Simulation summary

Task: estimate the LC-ωPBE-D3(BJ)/SMD//B3LYP-D4 result for the aqueous-phase scission of the Si-C linkage by HF in the Si(OH)3-CH3 cluster representing a low-κ SiCOH dielectric (cluster-continuum, 1 added explicit waters, etchant at 1 M, addition–elimination via an adduct) (remark: this method missed its lab check).
Answer: Gibbs energy barrier at 25 °C (largest rise from the reactants or any minimum reached first) 168.7 kJ/mol and log10 of the Eyring rate per bond in s⁻¹ (25 °C, 1 mol/L of etchant) -16.8

Task: estimate the r2SCAN-D4/SMD//B3LYP-D4 result for B–O bond scission via acidic hydrolysis with H3O⁺(aq) in the B(OH)2–OSi(OH)3 cluster model of borosilicate glass (2 additional explicit H₂O, etchant at 1 mol L⁻¹, associative reaction path) (remark: this method missed its lab check; probably too high, as the hydronium must stay beside the bond).
Answer: Gibbs energy barrier at 25 °C (largest rise from the reactants or any minimum reached first) 60.2 kJ/mol and log10 of the Eyring rate per bond in s⁻¹ (25 °C, 1 mol/L of etchant) 2.2

Task: estimate the LC-ωPBE-D3(BJ)/SMD//B3LYP-D4 result for the aqueous cleavage of the Si-Ge bond of Si(OH)3-Ge(GeH3)3 (a cluster model of SiGe) by OH⁻ (3 further explicit waters, etchant at 1 mol/L, associative path) (remark: this method missed its lab check; ωB97M-V's barriers for Ge and SiGe are far above those from measured etch rates).
Answer: Gibbs energy barrier at 25 °C (largest rise from the reactants or any minimum reached first) 53.4 kJ/mol and log10 of the Eyring rate per bond in s⁻¹ (25 °C, 1 mol/L of etchant) 3.4

Q: What does PBE0-D3(BJ)/SMD//B3LYP-D4 give for the reaction in which H2O2 in water oxidizes the indium–phosphorus bond of the InP model cluster In(OH)2(H2O)-PH2 (multistep oxidation in 1 M etchant with 4 extra explicit solvent waters) (remark: this method missed its lab check; B3LYP-D4 and ωB97M-V disagree, so the saddle may be misplaced; the metal has fewer neighbors than in many solids, so may react far more easily than its film; the metal may hold too few waters; ωB97M-V's barriers on metals are below measured ones)?
A: The Gibbs energy barrier at 25 °C (largest rise from the reactants or any minimum reached first) is 97.3 kJ/mol and the log10 of the Eyring rate per bond in s⁻¹ (25 °C, 1 mol/L of etchant) is -4.3.

Task: estimate the ωB97M-V/SMD//B3LYP-D4 result for Si–Si scission by aqueous NH4⁺/HF2⁻ in SiH2(OH)-SiH3 (Si cluster model) (cluster + 3 explicit waters, 1 mol dm⁻³ etchant as a preassociated complex, alternative path no. 2, associative) (remark: this method missed its lab check).
Answer: Gibbs energy barrier at 25 °C (largest rise from the reactants or any minimum reached first) 77.0 kJ/mol

Task: estimate the ωB97M-V/C-PCM//B3LYP-D4 result for Si–O bond cleavage by H2O in the titanium silicate cluster SiF3-OTi(OH)3 in aqueous solution (associative pathway in pure water, 3 extra explicit H2O) (remark: this method missed its lab check; the vibrations don't confirm a saddle; the metal has fewer neighbors than in many solids, so may react far more easily than its film; the metal may hold too few waters; forms with a further bridge, which can be much lower, were left out).
Answer: Gibbs energy barrier at 25 °C (largest rise from the reactants or any minimum reached first) 51.7 kJ/mol and log10 of the Eyring rate per bond in s⁻¹ (25 °C, in pure water) 3.7

Task: estimate the ωB97M-V/C-PCM//B3LYP-D4 result for the reaction of the SiCN model cluster Si(CH3)2(NH2)-NHSiH3 with OH⁻ and N(CH3)4⁺ in water that breaks the Si–N bond (1 M pre-complexed etchant, +3 explicit H2O, associative route) (remark: this method missed its lab check; ωB97M-V's Si-N barriers are far below those from measured etch rates).
Answer: Gibbs energy barrier at 25 °C (largest rise from the reactants or any minimum reached first) 85.5 kJ/mol and log10 of the Eyring rate per bond in s⁻¹ (25 °C, 1 mol/L of preassociated etchant) -2.2

Task: estimate the LC-ωPBE-D3(BJ)/SMD//B3LYP-D4 result for the wet-etch step in which aqueous HF breaks the In-O bond of In(OH)2(H2O)-OSn(OH)3 (cluster model of an IGZO- or ITO-type oxide of In, Ga, Zn or Sn) (3 additional explicit waters, etchant concentration 1 mol/L, via initial coordination of the entering group to the metal) (remark: this method missed its lab check; the metal has fewer neighbors than in many solids, so may react far more easily than its film; the metal may hold too few waters; ωB97M-V's barriers on metals are below measured ones; forms with a further bridge, which can be much lower, were left out).
Answer: Gibbs energy barrier at 25 °C (largest rise from the reactants or any minimum reached first) 43.7 kJ/mol and log10 of the Eyring rate per bond in s⁻¹ (25 °C, 1 mol/L of etchant) 5.1

Q: What does ωB97M-V/C-PCM//B3LYP-D4 give for the aqueous oxidation of the Si-Si bond of SiH3-SiH3 (a cluster model of silicon) by Br2 (3 further explicit waters, etchant at 1 mol/L, one-step oxidation) (remark: this method missed its lab check)?
A: The Gibbs energy barrier at 25 °C (largest rise from the reactants or any minimum reached first) is 90.1 kJ/mol and the log10 of the Eyring rate per bond in s⁻¹ (25 °C, 1 mol/L of etchant) is -3.0.

Task: estimate the ωB97M-V/SMD//B3LYP-D4 result for aqueous H2O2 oxidation of the Si–H bond in the SiGe model cluster Si(GeH3)3–H (alternative to the lowest reaction path found, via single-step oxidation, 3 extra explicit waters, c(etchant) = 1 mol/L) (remark: this method missed its lab check).
Answer: Gibbs energy barrier at 25 °C (largest rise from the reactants or any minimum reached first) 151.4 kJ/mol

Q: What does LC-ωPBE-D3(BJ)/SMD//B3LYP-D4 give for the reaction of SiH(SiH3)F-SiH3 with H2O2/HCl in water (Si-Si bond oxidation, silicon cluster model) (microsolvated by 3 additional waters, 1 M etchant with its components preassociated, oxidation via a stepwise route) (remark: this method missed its lab check)?
A: The Gibbs energy barrier at 25 °C (largest rise from the reactants or any minimum reached first) is 114.3 kJ/mol and the log10 of the Eyring rate per bond in s⁻¹ (25 °C, 1 mol/L of preassociated etchant) is -7.2.

Q: What does r2SCAN-D4/SMD//B3LYP-D4 give for the aqueous cleavage of the Si-O bond of Si(OSiH3)2(SiH3)-OSiH3 (a cluster model of silicon's native oxide) by H3PO4 (3 additional explicit H₂O, etchant at 1 mol L⁻¹, associative reaction path) (remark: this method missed its lab check)?
A: The Gibbs energy barrier at 25 °C (largest rise from the reactants or any minimum reached first) is 72.9 kJ/mol and the log10 of the Eyring rate per bond in s⁻¹ (25 °C, 1 mol/L of etchant) is 0.0.